Calculated properties

Calculations on a lone tungsten adatom on a pseudomorphic Ag monolayer film on Ru(0001) with r2SCAN+rVV10 (remark: the added element's arrangement is assumed) yield a hcp versus fcc hollow energy difference, hcp minus fcc of 0.019 eV.